Simulation summary

amorphous In-Zn oxide (In:Zn = 2:1), O atom (bonded to 2 In and 1 Zn at 1.93 to 2.23 Å), defect-free, quenched sample 5; DFT-r2SCAN (remark: such values missed their lab check; a learned potential made the glass); ¹⁷O quadrupole coupling C_Q (eQV_zz/h): 5.04 MHz; η$_Q$: 0.40